Simulation summary

Ir (Fm-3m), interstitial F at the 1/2⟨110⟩ 60° dislocation, Burgers vector 1/2⟨110⟩, line along ⟨110⟩, glide plane (111), one defect per 8.1 Å of line / GGA-PBEsol / core-centre distance of the minimum-energy site: 2.6 Å